Calculated properties

At the r2SCAN level, an O atom (neighbours Ga at 1.94 Å (which has 4 O), Zn at 2.01 Å (4 O), Zn at 2.04 Å (4 O), Ga at 2.14 Å (4 O); 2.61 Å from the defect) at an O vacancy (charge 0; the missing O was bonded to 3 Ga; nearest metals Ga at 1.6 Å, Ga at 1.7 Å, Ga at 2.4 Å, Zn at 3.0 Å and Zn at 3.4 Å) in amorphous Ga-Zn mixed oxide with a molar Ga-to-Zn ratio of 1:1 (remark: not checked against measurements; a learned potential made the glass; with the core hole its sign may differ) shows an O 1s binding energy shift in the initial-state approximation, relative to the O mean in the pristine film of 0.77 eV and an O 1s binding energy shift in the initial-state approximation, relative to the same atom without the defect of 0.61 eV.
According to r2SCAN, an O atom (bonded to 4 Zn; 3.13 Å from the defect) at an O vacancy (charge 0; the missing O was bonded to 2 In and 2 Zn; nearest metals In at 1.6 Å, In at 1.9 Å, Zn at 2.3 Å, Zn at 2.7 Å and Zn at 2.9 Å) in amorphous mixed oxide of indium, gallium and zinc in the atomic proportions 5:1:6 (remark: not checked against measurements; a learned potential made the glass; with the core hole its sign may differ) has an O 1s binding energy shift in the initial-state approximation, relative to the O mean in the pristine film of -0.25 eV and an O 1s binding energy shift in the initial-state approximation, relative to the same atom without the defect of 0.13 eV.
According to r2SCAN, an O atom (bonded to 2 In and 2 Zn; 3.42 Å from the defect) at an O vacancy holding two H (charge 0; as two H on metals; the missing O was bonded to 2 In and 1 Zn; nearest metals Zn at 1.8 Å, In at 1.9 Å, In at 2.4 Å, In at 3.1 Å and Zn at 3.6 Å) in amorphous In-Zn mixed oxide with a molar In-to-Zn ratio of 1:2 (remark: not checked against measurements; a learned potential made the glass; with the core hole its sign may differ) has an O 1s binding energy shift in the initial-state approximation, relative to the O mean in the pristine film of 0.02 eV and an O 1s binding energy shift in the initial-state approximation, relative to the same atom without the defect of -0.36 eV.
At the r2SCAN level, an O atom (bonded to 2 Ga and 1 Zn; to 2 Ga without the defect; 3.61 Å from the defect) at an O vacancy holding two H (charge +2; as one H on metal and a hydroxyl; the missing O was bonded to 2 Ga and 1 Zn; nearest metals Ga at 1.8 Å, Ga at 1.9 Å, Zn at 3.2 Å, Ga at 3.4 Å and Ga at 3.5 Å) in amorphous Ga-Zn mixed oxide with a molar Ga-to-Zn ratio of 2:1 (remark: not checked against measurements; a learned potential made the glass; without the cell's charged background, about 0.2 eV higher per unit of positive charge; with the core hole its sign may differ) shows an O 1s binding energy shift in the initial-state approximation, relative to the O mean in the pristine film of 0.12 eV and an O 1s binding energy shift in the initial-state approximation, relative to the same atom without the defect of 0.43 eV.
According to r2SCAN, an O atom (bonded to 2 In and 1 Ga; 3.33 Å from the defect) at an O vacancy (charge +2; the missing O was bonded to 3 In and 1 Ga; nearest metals Ga at 2.3 Å, In at 2.6 Å, In at 2.6 Å, In at 2.6 Å and Zn at 2.7 Å) in amorphous mixed oxide of indium, gallium and zinc in the atomic proportions 4:1:1 (remark: not checked against measurements; a learned potential made the glass; without the cell's charged background, about 0.2 eV higher per unit of positive charge; with the core hole its sign may differ) has an O 1s binding energy shift in the initial-state approximation, relative to the O mean in the pristine film of -0.53 eV and an O 1s binding energy shift in the initial-state approximation, relative to the same atom without the defect of 0.37 eV.
At the r2SCAN level, an O atom (bonded to 3 In and 1 Ga; 3.19 Å from the defect) at an O vacancy (charge +2; the missing O was bonded to 2 In and 1 Ga; nearest metals In at 2.0 Å, In at 2.1 Å, Ga at 2.4 Å, In at 2.9 Å and Ga at 3.4 Å) in amorphous In-Ga mixed oxide with a molar In-to-Ga ratio of 2:1 (remark: not checked against measurements; a learned potential made the glass; includes a lasting rearrangement of the glass; without the cell's charged background, about 0.2 eV higher per unit of positive charge; with the core hole its sign may differ) shows an O 1s binding energy shift in the initial-state approximation, relative to the O mean in the pristine film of -0.16 eV and an O 1s binding energy shift in the initial-state approximation, relative to the same atom without the defect of -0.02 eV.
According to r2SCAN, an O atom (bonded to 2 Ga and 1 Zn; to 3 Ga without the defect; 4.00 Å from the defect) at an O vacancy (charge 0; the missing O was bonded to 1 In, 1 Ga and 1 Zn; nearest metals In at 2.3 Å, Zn at 2.3 Å, Ga at 2.6 Å, Ga at 2.6 Å and Zn at 3.2 Å) in amorphous In-Ga-Zn oxide (In:Ga:Zn = 1:4:1) (remark: not checked against measurements; a learned potential made the glass; it may ionize in a larger cell; includes a lasting rearrangement of the glass; with the core hole its sign may differ) has an O 1s binding energy shift in the initial-state approximation, relative to the O mean in the pristine film of -0.07 eV and an O 1s binding energy shift in the initial-state approximation, relative to the same atom without the defect of -0.14 eV.
According to r2SCAN, an O atom (bonded to 2 In and 1 Ga; 2.78 Å from the defect) at an O vacancy holding one H (charge -1; as H on metal; the missing O was bonded to 2 In and 1 Ga; nearest metals Ga at 1.6 Å, In at 2.4 Å, In at 2.5 Å, Ga at 3.2 Å and Ga at 3.4 Å) in amorphous In-Ga mixed oxide with a molar In-to-Ga ratio of 1:2 (remark: not checked against measurements; a learned potential made the glass; metals trap two of the electrons, and in HSE06 such forms are almost never as stable as charge +1; includes a lasting rearrangement of the glass; without the cell's charged background, about 0.2 eV higher per unit of positive charge; with the core hole its sign may differ) has an O 1s binding energy shift in the initial-state approximation, relative to the O mean in the pristine film of 0.08 eV and an O 1s binding energy shift in the initial-state approximation, relative to the same atom without the defect of 0.27 eV.